Computed values

formula	symmetry	system	method	result
GaCuCa	Pnma, no. 62	-	DFT (PBEsol)	mean energy of a set of vacancies 1.29 eV
PdB	Cmcm, no. 63	-	DFT (r2SCAN)	magnetic moment 0.00 μB/atom
CaCs₂H₂Cl₂	I4/mmm, no. 139	-	r2SCAN+rVV10	volume 27.9 Å³/atom
Ga₃Hg₂La	Cmcm, no. 63	(150) surface plane	DFT (r2SCAN)	work function 3.97 eV
wadeite-type HfK₂Si₃O₉	-	-	DFT (r2SCAN)	density 3.82 g/cm³; energy above competing phases -10 meV/atom; cohesive energy 6.26 eV/atom
RuOsSi2	Fm-3m	-	DFT (r2SCAN)	shear modulus 135 GPa; Young's modulus 352 GPa
MgScHfN3	C2/m	-	hybrid DFT (HSE06)	calculated band gap 1.64 eV
PbZnCaAs₂	R3̄m, no. 166	-	HSE06 with spin-orbit coupling	band gap by HSE06 with spin-orbit coupling 0.20 eV; inversion energy by HSE06 (negative if inverted) 0.20 eV
Ta₂Ru₂LaBa₃O₁₂	P4̄m2, no. 115	-	DFT (r2SCAN)	largest atomic moment 0.32 μB; magnetisation 0.04 T; size of the spin polarisation at Fermi level 100 %; lead of parallel spins over the best other order 21.5 meV per magnetic atom
TlGaTe2	I4/mcm	-	r2SCAN+rVV10	density 7.14 g/cm³; energy above competing phases -75 meV/atom; cohesive energy 3.02 eV/atom
Pt₂MgSr₂	Immm, no. 71	(114) surface plane	DFT (r2SCAN)	surface energy 0.80 J/m2
Ni₃Na₂O₇	P1̄, no. 2	-	DFT (PBEsol)	share of the equilibrium shape on its main form of face 31 %; flatness of the equilibrium shape 1.77; elongation of the equilibrium shape 1.04; sphericity of the equilibrium shape 0.87
In₂MgSiN₄	Pmn2₁, no. 31	-	an optimally tuned hybrid (PBE-based)	tuned share of exact exchange at short range 22.8 %; spread of the Wannier function that it's tuned on 1.51 Å²
Rh₈Ni₁₂FeRe₂B₆	Fm3̄m, no. 225	-	DFT (r2SCAN)	shear modulus 84 GPa; Young's modulus 227 GPa
NaTl4Nb3O14	R-3m	-	DFT (r2SCAN)	bulk modulus 148 GPa
Ba31CaTi7SiN32	P1	-	r2SCANh	volume 20.8 Å³/atom